Compound & System & Theory & Remark & Free-hole density normalized to the dopant density (p/N_dop) \\
\hline
2H-WS₂ (P63/mmc) substitutionally doped with niobium to 7.7×10²⁰ cm⁻³ (4.17% of the tungsten sites) & layered bulk crystal, periodic neutral dopants, pristine r2SCAN+rVV10 cell, no SOC & r2SCAN on r2SCAN+rVV10 geometries & not checked against measurements & 1 \\